GGA-PBEsol gives Al2Ga3InP6 [P-4m2, no. 115] a cell length a of 3.901 Å, a lattice constant c of 16.60 Å, a calculated density of 3.706 g/cm3 and an average nearest-neighbour interatomic distance of 2.379 Å.
PET-MAD-S 1.6 (machine-learned potential) predicts that GaInScN3 [P3m1, no. 156] (+0.75% uniaxial strain along [1-100]) has a volume of 13.8 Å³ per atom.
GGA-PBE gives W3MoO12 [P4/mmm] (+2% biaxial strain in the (110) plane) a calculated Eg^dir of 0.250 eV.
PBE+U predicts that AlMnCsF6 [Imma, no. 74] has a cell length a of 7.262 Å, a unit-cell parameter b of 7.570 Å and a lattice constant c of 10.43 Å.